Calculated properties

LC-ωPBE-D3(BJ)/SMD//B3LYP-D4 with no outer waters run on aqueous conversion of [Sr(C2HO4)(H2O)6]⁺ (dodecahedral, singlet, ligand bound by 2 carboxyl O, protonated at carboxyl O) to [Sr(C2HO4)(H2O)5]⁺ (pentagonal bipyramidal, singlet, ligand bound by 2 carboxyl O, protonated at carboxyl O), balanced by liquid water; ligand, in any protonation state: oxalate (remark: not checked against measurements) finished: standard Gibbs energy difference (products − reactants) at 25 °C = 6.3 kJ/mol
r²SCAN-D4/SMD//B3LYP-D4 with no outer waters run on the aqueous conversion of [Au(C2H4NO2)(OH)(H2O)]⁺ (square planar, singlet, ligand bound by 1 amine N and 1 carboxyl O) to [Au(C2H5NO2)(OH)2(H2O)]⁺ (square planar, singlet, ligand bound by 1 amine N, protonated at carboxyl O), balanced by liquid water; ligand, in any protonation state: glycinate (remark: not checked against measurements) finished: standard Gibbs energy difference (products − reactants) at 25 °C = 23.5 kJ/mol
ωB97M-V/SMD//B3LYP-D4 with no outer waters run on aqueous conversion of [Fe(C4H5NO4)(H2O)3]⁺ (distorted octahedral, sextet, ligand bound by 1 amine N and 2 carboxyl O) to [Fe(C4H5NO4)(H2O)4]⁺ (capped trigonal prismatic, sextet, ligand bound by 1 amine N and 2 carboxyl O), balanced by liquid water; ligand, in any protonation state: iminodiacetate (remark: not checked against measurements) finished: standard Gibbs energy difference (products − reactants) at 25 °C = 23.0 kJ/mol
r²SCAN-D4/SMD//B3LYP-D4 with no outer waters run on aqueous conversion of [Zr(HPO4)(OH)(H2O)4]⁺ (pentagonal bipyramidal, singlet, ligand bound by 2 phosphoryl O, protonated at phosphoryl O) to [Zr(H2PO4)(OH)2(H2O)4]⁺ (pentagonal bipyramidal, singlet, ligand bound by 1 phosphoryl O, protonated at phosphoryl O ×2), balanced by liquid water; ligand, in any protonation state: phosphate (remark: not checked against measurements) finished: standard Gibbs energy difference (products − reactants) at 25 °C = 8.3 kJ/mol
r²SCAN-D4/SMD//B3LYP-D4 with no outer waters run on aqueous conversion of [Sr(C2O4)(OH)(H2O)5]⁻ (distorted dodecahedral, singlet, ligand bound by 2 carboxyl O) to [Sr(C2O4)(OH)(H2O)6]⁻ (square antiprismatic, singlet, ligand bound by 1 carboxyl O), balanced by liquid water; ligand, in any protonation state: oxalate (remark: not checked against measurements) finished: standard Gibbs energy difference (products − reactants) at 25 °C = 4.4 kJ/mol
ωB97M-V/SMD//B3LYP-D4 with no outer waters run on the aqueous conversion of [Ce(NO3)(H2O)7]²⁺ (capped square antiprismatic, doublet, ligand bound by 2 O) to [Ce(NO3)(H2O)8]²⁺ (capped square antiprismatic, doublet, ligand bound by 1 O), balanced by liquid water; ligand, in any protonation state: nitrate (remark: not checked against measurements) finished: standard Gibbs energy difference (products − reactants) at 25 °C = 13.2 kJ/mol
LC-ωPBE-D3(BJ)/SMD//B3LYP-D4 with no outer waters run on the aqueous conversion of [Co(C2H3O2)3(H2O)3]⁻ (octahedral, quartet, ligand bound by 3 carboxyl O) to [Co(C2H3O2)3(H2O)]⁻ (octahedral, quartet, ligand bound by 5 carboxyl O), balanced by liquid water; ligand, in any protonation state: acetate (remark: not checked against measurements) finished: standard Gibbs energy difference (products − reactants) at 25 °C = -20.5 kJ/mol
ωB97M-V/SMD//B3LYP-D4 with no outer waters run on aqueous conversion of [Sb(C10H13N2O8)] (roughly square pyramidal, singlet, ligand bound by 2 amine N and 3 carboxyl O, protonated at carboxyl O) to [Sb(C10H13N2O8)(H2O)] (pentagonal pyramidal, singlet, ligand bound by 2 amine N and 3 carboxyl O, protonated at carboxyl O), balanced by liquid water; ligand, in any protonation state: ethylenediaminetetraacetate (remark: not checked against measurements) finished: standard Gibbs energy difference (products − reactants) at 25 °C = 27.6 kJ/mol
PBE0-D3(BJ)/SMD//B3LYP-D4 with no outer waters run on aqueous conversion of [SbBr(OH)2(H2O)] (seesaw, singlet) to [SbBr(OH)2(H2O)2] (square pyramidal, singlet), reaction balanced with liquid water (remark: not checked against measurements) finished: standard Gibbs energy difference (products − reactants) at 25 °C = 11.3 kJ/mol
r²SCAN-D4/SMD//B3LYP-D4 with no outer waters run on aqueous conversion of [Ba(C2H6O7P2)(H2O)7] (tricapped trigonal prismatic, singlet, ligand bound by 2 phosphoryl O, protonated at alcohol O and phosphoryl O ×2) to [Ba(C2H6O7P2)(H2O)5] (dodecahedral, singlet, ligand bound by 1 alcohol OH and 2 phosphoryl O, protonated at coordinated alcohol O and phosphoryl O ×2), balanced by liquid water; ligand, in any protonation state: 1-hydroxyethane-1,1-diphosphonate (remark: not checked against measurements) finished: standard Gibbs energy difference (products − reactants) at 25 °C = -9.9 kJ/mol
PBE0-D3(BJ)/SMD//B3LYP-D4 with no outer waters run on aqueous conversion of [B(C6H5O7)(OH)]⁻ (tetrahedral, singlet, ligand bound by 1 alcohol O and 2 carboxyl O, protonated at carboxyl O) to [B(C6H6O7)(OH)2]⁻ (tetrahedral, singlet, ligand bound by 1 alcohol O and 1 carboxyl O, protonated at carboxyl O ×2), balanced by liquid water; ligand, in any protonation state: citrate (remark: not checked against measurements) finished: standard Gibbs energy difference (products − reactants) at 25 °C = 27.5 kJ/mol
ωB97M-V/SMD//B3LYP-D4 with 12 explicit outer waters and a learned potential's vibrations run on aqueous conversion of [Cu(H2P2O7)(H2O)2]⁻ (seesaw, singlet, ligand bound by 2 phosphoryl O, protonated at phosphoryl O ×2) to [Cu(H2P2O7)(H2O)3]⁻ (tetrahedral, singlet, ligand bound by 1 phosphoryl O, protonated at phosphoryl O ×2), balanced by liquid water; ligand, in any protonation state: pyrophosphate (remark: not checked against measurements; unsure by about 10 kJ/mol) finished: standard Gibbs energy difference (products − reactants) at 25 °C = 14.0 kJ/mol